crystal & theory & atomic volume [Å^3/atom] \\
\hline
melilite-type Ba2CuGe2O7 & DFT (PBEsol) & 16.1 \\